With r2SCAN+rVV10, we obtain for a Si atom (bonded to 2 C and 2 Cl, and to N of the surface) of intact adsorbed SiMe2Cl2 on clean TiN(100) (coverage 0.86 per nm²) (remark: partly dissociated, with a bond stretched by over 18%; at best metastable, as a reacted form is lower) a length of the Si–C bond of 1.88 Å, a shortest Si–Cl bond of 2.42 Å, a distance from Si to its farthest bonded Cl neighbor of 2.43 Å, a Si–N bond length to the surface of 1.75 Å and a Δz above the uppermost heavy atom of the adsorbate-free surface of 2.0 Å.

Calculations on a Si atom (bonded to 3 O at 1.61 to 1.63 Å and 1 Si at 2.38 Å; 1.3 Å from the defect's centre; 2.3 Å into the amorphous SiO2 from the SiO2/HfO2 interface nearest the channel's upper face) at an O vacancy (charge 0; 2.1 Å into the amorphous SiO2 from the SiO2/HfO2 interface nearest the channel's upper face) in a stack of HfO₂ on Si(001) with an interfacial SiO₂ layer with HSE06 ΔSCF (remark: atoms' shifts narrowly missed their lab check; one small model of the interface; the frozen core made Si's shifts 12% too large in test molecules) yield a Si 2p binding energy shift with respect to the same atom without the defect of -0.59 eV.

Calculations on Si–O scission in Si(OH)₃-OH(aq) by F⁻(aq) (4 further explicit waters, etchant at 1 mol/L, associative path) with ωB97M-V/SMD//B3LYP-D4 (remark: this method missed its lab check) yield an in vacuo electronic energy contribution to the free energy of activation at 25 °C of -67.1 kJ/mol, an implicit-solvent correction to the activation free energy at 25 °C of 71.1 kJ/mol, a ΔZPVE term in ΔG‡ (25 °C) of 8.5 kJ/mol, a thermal enthalpy term ΔH‡_therm of the Gibbs energy of activation at 25 °C of -5.5 kJ/mol and an entropy term (-TΔS) of the free energy barrier at 25 °C of 64.0 kJ/mol.

With r2SCAN with a full core hole, we obtain for an O atom (of a hydroxyl; neighbours Ga at 1.95 Å (which has 5 O), In at 2.16 Å (5 O); H at 0.975 Å; 0.98 Å from the defect) at interstitial H (charge +1; as a hydroxyl; nearest metals Ga at 2.4 Å, Ga at 2.4 Å, In at 2.8 Å, In at 2.9 Å and Ga at 3.0 Å) in amorphous In-Ga-O with In:Ga = 1:1 (1 eV broadening, energy scale calibrated to ZnO's measured peak) (remark: not checked against measurements; a learned potential made the glass; includes a lasting rearrangement of the glass) an O K-edge absorption cross section at the 1st of 2 peaks of 0.98 Mb and an O K-edge XAS intensity at the top of peak 2 of 2 (as a cross section) of 1.24 Mb.

Calculations on Hf-alloyed RP Sr₄Ti₃O₁₀ (2 Ti → Hf per 2 f.u.) (lowest arrangement found, stress-free, space group P21/c, the ideal Ruddlesden-Popper cell's axes a ≤ b, single domain at 0 K and fixed strain) with DFT-LDA (remark: the same calculation in r2SCAN+rVV10 missed its lab check; the Ruddlesden-Popper cell can't hold tilts that may lower it) yield a ΔD/(ε0 ΔE) along b between E = ±1 MV/cm of 125, a P_ind along b at 1 MV/cm of 10.97 μC/cm2 and an energy stored per unit volume in a 1 MV/cm field parallel to b of 4.65 J/cm³.

With rev-vdW-DF2, we obtain for an ordered monolayer of the carboxylic acid C13H26O2 (R-COOH → RCOO* + H*, R = dodecyl, H* on a surface anion) on clean RuO₂(110) surface (remark: not checked against measurements; r2SCAN+rVV10's magnetism here may be an artefact; a small difference, which magnifies errors; at one density or more, without spin, though the layer may be magnetic) a ΔE per added molecule (2.55 → 3.40 molecules/nm², ΔE < 0 favorable) of -2.3 eV.

Calculations on Pd on Al's site in MgAl2O4 spinel [Fd-3m] (with the pure elements as reservoirs) with r2SCAN with HSE06 band edges (remark: not checked against measurements) yield a formation energy with the Fermi level at midgap of 7.82 eV and a thermodynamically stable charge state at EF = E_VBM + Eg/2 of 0.00 e.

With optB86b-vdW on r2SCAN geometries, we obtain for Ge diffusing by the vacancy mechanism in dipalladium silicide (Pd₂Si) [P-62m, #189] (on Pd's site, paired with a vacancy of Pd) (remark: not checked against measurements; activation energies built on it missed their lab check) a migration barrier within the (001) plane of 1.17 eV, an upper bound on the 3D migration barrier of 1.78 eV and a highest saddle-point energy for solute jumps, relative to the most stable solute–vacancy pair of 0.98 eV.

Calculations on Be on the Ga site (Be_Ga) in beta-gallium sesquioxide [C2/m, #12] (on the Ga site with 4 O neighbours at a mean 1.84 Å, net spin 2 μB at charge +1 and 1 μB at charge 0) with r2SCAN meta-GGA (remark: the same atoms are lower as another defect; one charge would lose its carrier to a band; such values missed their lab check) yield an effective mode energy in charge state +1, one-dimensional +1/0 configuration coordinate of 25 meV, an E_rel (q = 0, from the q = +1 geometry) of 0.73 eV, a Huang–Rhys factor in charge state 0, starting from the geometry of charge state +1 of 16, an effective mode energy in charge state 0, one-dimensional +1/0 configuration coordinate of 35 meV and a 0 K emission peak width (FWHM) for capture of a CBM electron by the +1 charge state of 0.46 eV.

With HSE06 hybrid DFT, we obtain for Tc on the Si site (Tc_Si) in zinc-blende SiGe (an ordered alloy, charge 0, spin 1/2, about D2d symmetry, nucleus: Ge with 4 Si at 2.40 to 2.41 Å, 6.06 Å from the atom with the most spin, mean of 8 alike) (remark: the isotropic part lacks core polarization) a ⁷³Ge Fermi contact hyperfine interaction of 0.45 MHz and a b(⁷³Ge) (hyperfine tensor with A∥ = a + 2b) of 0.15 MHz.

Calculations on Ni in an interstitial position (Niᵢ) in sapphire (aluminum(III) oxide) (charge +2, spin 1, about S6 symmetry, nucleus: Al with 6 O at 1.83 to 2.03 Å, 3.69 Å from the atom with the most spin, mean of 6 alike) with DD-PBE0 on HSE06 geometries yield a ²⁷Al quadrupolar coupling constant of 2.79 MHz and a spin-up minus spin-down electron count in the atom's Voronoi cell of 0.002 electrons.

With HSE06 on r2SCAN geometries, we obtain for the recoil ejection of H from the surface of HF-modified H-Si(110) (originally one H on each top Si, 0.8 HF/nm² added) (kick along the outward normal to the H atom, which has 1 H-Si bond to the surface and lies 1.14 Å below the highest atom, 1.25 nm² cell at 0 K) (remark: the same calculation in r2SCAN missed its lab check on differences between elements' cohesive energies) a rigid dissociation energy for loss of neutral H (no atoms relaxed) of 3.67 eV.

With PBEsol on r2SCAN geometries, we obtain for dissolved Rh in Ta4N5 [I4/m] (rich limits set by the pure elements or spontaneous vacancies, ignoring other compounds) (remark: not checked against measurements) an activation energy for interstitial diffusion at equilibrium under Ta-rich conditions, referenced to the most stable site of 6.48 eV and an activation energy for interstitial diffusion at equilibrium under N-rich conditions, referenced to the most stable site of 5.48 eV.

Calculations on the Ru monomer on monolayer MoSe₂ with r2SCAN+rVV10 yield a nearest-neighbor Se distance at the lowest-energy site of 2.35 Å, a perpendicular height over the clean surface's highest atom, in the most favorable site of 1.21 Å, a Bader charge at the most stable site of 0.23 e and a size of the adatom's Hirshfeld spin moment at its lowest-energy binding site of 1.35 Bohr magnetons.

With LC-ωPBE-D3(BJ)/SMD//B3LYP-D4, we obtain for the cleavage of the Zr-O bond in ZrF₃-OSi(OH)₃ (a model cluster for Zr silicate) by aqueous HF (3 further explicit waters, etchant at 1 mol/L, a path on which the metal first binds the new group) (remark: this method missed its lab check; the change with temperature is unreliable; the metal has fewer neighbors than in many solids, so may react far more easily than its film; the metal may hold too few waters; ωB97M-V's barriers on metals are below measured ones; forms with a further bridge, which can be much lower, were left out) a log10 of the per-bond transition state theory rate in s⁻¹ at 80 °C in 1 M etchant of 7.9.

Calculations on the gas-phase protolysis Nb(N(CH3)2)5 + HCl → Nb(N(CH3)2)4Cl + HN(CH3)2 with r2SCAN-D4//ωB97X-D3(BJ) (remark: the same calculation in ωB97M-V missed its lab check on transition metals' reaction enthalpies) yield an enthalpy change from reactants to products at 298 K of -100.9 kJ/mol.

Calculations on a Zn atom (neighbours O at 1.92, 1.99, 2.05 and 2.45 Å; H at 1.72 Å; nearest metal Ga at 2.99 Å; 1.72 Å from the defect) at an O vacancy holding one H (charge 0; as H on metal; the missing O was bonded to 2 In, 1 Ga and 1 Zn; nearest metals In at 2.0 Å, Zn at 2.2 Å, Ga at 2.4 Å, In at 2.9 Å and Ga at 3.5 Å) in amorphous In-Ga-Zn oxide (In:Ga:Zn = 2:3:1) with r2SCAN meta-GGA (remark: a learned potential made the glass; it may ionize in a larger cell; this form is never the stable one in HSE06) yield a s-channel spin population in the atom's projector augmented-wave sphere of 0.003 electrons, a p-projected spin density integrated over the atomic PAW sphere of 0.005 electrons and a local d spin magnetization in the PAW sphere of 0.006 electrons.

Calculations on the product complex (PC) for the ligand exchange BHCl₂(g) + AlH₃(g) → BH₂Cl(g) + AlH₂Cl(g) (singlet) with ωB97M-V//ωB97X-D3(BJ) (remark: not checked against measurements) yield an enthalpy relative to the separated reactants at 298 K of -207.5 kJ/mol.

Calculations on an O atom (bonded to 3 Zr at 2.02 to 2.20 Å; 2.1 Å from the defect's centre; 5.1 Å into the amorphous Hf0.5Zr0.5O2 from the interface) at an O vacancy (charge +2; 5.6 Å into the amorphous Hf0.5Zr0.5O2 from the interface) in a stack of amorphous Hf₀.₅Zr₀.₅O₂ film on amorphous SiO₂ with HSE06 ΔSCF (remark: atoms' shifts narrowly missed their lab check; one small model of the interface; includes a wider rearrangement of the stack) yield an O 1s XPS peak shift toward higher binding energy from the average position inside the amorphous Hf₀.₅Zr₀.₅O₂ before the defect is introduced of 0.33 eV.

Calculations on a Si self-interstitial (Siᵢ) in 3C-carborundum (3C polytype, charge +2, spin 1, about C3v symmetry, nucleus: C with 4 Si at 1.87 to 1.91 Å, 4.73 Å from the atom with the most spin, mean of 3 alike) with r2SCAN on HSE06 geometries (remark: the ground state is unsure; the cell is far too small for this state; in a test radical the isotropic part was over 25% off the all-electron value) yield a carbon-13 contact hyperfine coupling of 9.88 MHz and a dipolar ¹³C hyperfine coupling constant T (A∥ = a_iso + 2T) of 0.02 MHz.

Calculations on an N atom (bonded to 1 N at 1.61 Å and 3 Si at 1.74 to 1.99 Å; 1.6 Å from the defect's centre; 4.7 Å into the amorphous Si3N4 from the interface at the Ga face (0001) of GaN) at an N dangling bond (backed by two Si) (charge +1; 3.6 Å into the amorphous Si3N4 from the interface at the Ga face (0001) of GaN) in a stack of Si₃N₄ on polar GaN surfaces with HSE06 ΔSCF (remark: atoms' shifts narrowly missed their lab check; one small model of the interface; includes this model's interface dipole) yield a N 1s binding energy shift referenced to the average in the interior of defect-free GaN of 2.98 eV.

Calculations on HCOOH* → CHOH* + O* on Ru(10-15) with 1.2 2,4-dimethylpentadienyl ligands per nm² preadsorbed (1.69 nm² cell, dmpd: 2,4-dimethylpentadienyl) with harmonic transition-state theory on rev-vdW-DF2 (remark: this method missed its lab check on clean surfaces' barriers) yield a log10 of the forward rate constant in s⁻¹ at 200 °C of 4.9, a log10 of the forward rate constant in s⁻¹ at 300 °C of 6.3, a log10 of the forward rate constant in s⁻¹ at 400 °C of 7.3 and a log10 of the site-normalized backward rate constant in s⁻¹ at unit coverages, 300 °C of -0.6.

With HSE06 on r2SCAN geometries, we obtain for an extra Mo atom in amorphous ZrO2 (charge +4, Fermi level at mid-gap, mean over cells' lowest sites) (remark: not checked against measurements; a learned potential made the glass) an E_sol vs. isolated Mo atom of -6.57 eV.

Calculations on the reaction HF(g) → HF(surface, split or whole) on fluorinated monoclinic HfO2(001), with 7.6 bridging F per nm², after adsorbing 7.6 HF per nm² (1.05 nm² cell) with rev-vdW-DF2//r2SCAN+rVV10 (remark: not checked against measurements; a rebuilt layer, which a real surface needn't reach; the starting surface has a lower form) yield an average reaction energy from zero to this coverage of -1.29 eV and a mean differential reaction energy over the coverage step from 5.7 per nm² to this coverage of -1.09 eV.

With ωB97M-V//ωB97X-D3(BJ), we obtain for the gas-phase dissociation TeCl(NEt2)⁻ → Te(NEt2) + Cl⁻ (remark: not checked against measurements) a reaction energy for dissociation at 0 K of 0.64 eV.

Calculations on a freestanding (100)-oriented tetragonal Hf₀.₅Zr₀.₅O₂ (P42/nmc) thin film with a thickness of 8 cation layers (indexed on a 3.6 × 3.6 × 5.2 Å cell, Hf and Zr in alternate planes, with 5 H2O taken up on each face per 37 Å² cell) with r2SCAN+rVV10 (remark: not checked against measurements; it may have no barrier to the lower form; only metastable) yield a mean cation Bader charge QB in cation layer 1 from the surface, averaged over the upper and lower faces of 2.67 e, a mean cation Bader charge QB in cation layer 2 from the surface, averaged over the upper and lower faces of 2.69 e, a mean cation Bader charge QB in cation layer 3 from the surface, averaged over the upper and lower faces of 2.68 e and a mean cation Bader charge QB in cation layer 4 from the surface, averaged over the upper and lower faces of 2.68 e.

Calculations on an In atom (bonded to 5 O; 3.97 Å from the defect) at an O vacancy (charge +2; the missing O was bonded to 1 In and 2 Zn; nearest metals Zn at 2.0 Å, In at 2.2 Å, Zn at 2.4 Å, Ga at 2.7 Å and Ga at 2.7 Å) in amorphous InGaZnO4 with LAK on r2SCAN geometries (remark: such values missed their lab check, which had only other elements; a learned potential made the glass) yield a C_Q(¹¹⁵In) of 215 MHz.

With LAK on r2SCAN geometries, we obtain for an In atom (bonded to 6 O at 2.06 to 2.45 Å) in amorphous In-Ga-Zn oxide (In:Ga:Zn = 1:4:1) (defect-free, quenched sample 7) (remark: such values missed their lab check, which had only other elements; a learned potential made the glass) a C_Q(¹¹⁵In) of 249 MHz.

Calculations on SiHN(C(CH₃)(NCH(CH₃)₂))(CH(CH₃)₂)* → iPr-amd* + SiH* on the Co/Si-terminated CoSi₂(110) surface (iPr-amd: N,N'-diisopropylacetamidinate) with harmonic transition-state theory on r2SCAN+rVV10//rev-vdW-DF2 (remark: the same calculation in rev-vdW-DF2 missed its lab check on barriers; the barrier may be too low, as DFT didn't follow the whole path) yield a log10 of the forward rate constant in s⁻¹ at 200 °C of 7.8, a log10 of the forward rate constant in s⁻¹ at 300 °C of 8.8, a log10 of the forward rate constant in s⁻¹ at 400 °C of 9.5 and a log10 of the site-normalized backward rate constant in s⁻¹ at unit coverages, 300 °C of 2.0.

Calculations on Cl in an interstitial position (Clᵢ) in zirconium boride (ZrB₂) [P6/mmm, #191] (under 1 bar each of HCl and H2, if no compound forms) with r2SCAN meta-GGA (remark: not checked against measurements) yield a log₁₀ solubility of Cl (Cl/host atomic ratio) at 100 °C of -167.9, a log₁₀ solubility of Cl (Cl/host atomic ratio) at 400 °C of -95.5 and a log₁₀ solubility of Cl (Cl/host atomic ratio) at 800 °C of -61.9.

With ωB97M-V//ωB97X-D3(BJ), we obtain for the gas-phase ligand exchange SiHCl3 + SnCl4 → SiCl4 + SnHCl3 a κ_Eckart (highest TS, 100 °C) of 1, a κ_Eckart (highest TS, 200 °C) of 1, a κ_Eckart (highest TS, 300 °C) of 1 and a κ_Eckart (highest TS, 400 °C) of 1.

With TASK, we obtain for near-interface V_O, amorphous SiO₂ on 1L MoS₂ (6.1 Å into the amorphous SiO2 from interface 1, at a site bonded to 2 Si) (remark: one site in one model; a metastable level in HSE06; the same calculation in HSE06 missed its lab check) a (+2/+1) charge transition level above the VBM of monolayer MoS₂ of 0.50 eV.